1. coincidence interface of Mo(110) with N-terminated wurtzite AlN(000-1), matched at 6:5 surface cells, rotated by 19.5°, AlN strained by 1.4% and -0.6%: r2SCAN+rVV10 (remark: not checked against measurements; an idealized interface) work of separation for cohesive failure in the Mo, leaving its interfacial layer bonded to the other side 6.20 J m⁻²
2. the coincidence interface of Mo(110) with Ru(0001), matched at 15:16 surface cells, rotated by 24.7°, Ru strained by 3% and 0.9%: r2SCAN+rVV10 (remark: not checked against measurements; an idealized interface) work of separation for cohesive failure in the Mo, leaving its interfacial layer bonded to the other side 6.69 J m⁻²
3. coincidence interface of Mo(110) with Ta-terminated WC-type TaN(0001), matched at 15:14 surface cells, rotated by 0.4°, TaN strained by 1.4% and -0.7%: RPBE (remark: not checked against measurements; an idealized interface) work of separation for cohesive failure in the Mo, leaving its interfacial layer bonded to the other side 5.28 J m⁻²
4. coincidence interface of Mo(110) with bcc Ta(110), matched at 9:8 surface cells, rotated by 19.5°, Ta strained by 1.1% and 1.1%: RPBE (remark: not checked against measurements; an idealized interface; a lower structure may exist; an atom of the conductor has entered the other material) work of separation for cohesive failure in the Mo, leaving its interfacial layer bonded to the other side 5.24 J m⁻²
5. coincidence interface of Mo(001) with TiN(001), matched at 8:9 surface cells, rotated by 45°, TiN strained by -0.7% and -0.7%: r2SCAN (remark: not checked against measurements; an idealized interface; a lower structure may exist) work of separation for cohesive failure in the Mo, leaving its interfacial layer bonded to the other side 4.89 J m⁻²
6. the coincidence interface of Mo(110) with β-Si3N4(0001), matched at 15:2 surface cells, rotated by 19.5°, Si3N4 strained by 3.6% and 1.5%: r2SCAN (remark: not checked against measurements; an idealized interface; the partner is strained, as a thick film wouldn't be; a lower structure may exist) work of separation for cohesive failure in the Mo, leaving its interfacial layer bonded to the other side 5.85 J m⁻²
7. coincidence interface of Mo(110) with O-terminated α-quartz SiO2(0001), matched at 17:6 surface cells, rotated by 4.7°, SiO2 strained by -0.9% and -4.3%: RPBE (remark: not checked against measurements; an idealized interface; the partner is strained, as a thick film wouldn't be; the partner has distorted; the bare oxygen-rich face may have a lower form; its electronic or magnetic state is unsure) work of separation for cohesive failure in the Mo, leaving its interfacial layer bonded to the other side 5.25 J m⁻²